Calculated properties

rhombohedral CdIn4P4S [R3m] was studied in PET-OMAD-S (machine-learned potential), where its lowest zone-center optical phonon frequency (negative if imaginary) equals 35.99 cm^-1.

Within DFT-r2SCAN, monoclinic In3AlN3As [Pm] is found to have a lowest zone-center optical phonon frequency (negative if imaginary) of 63.24 cm^-1.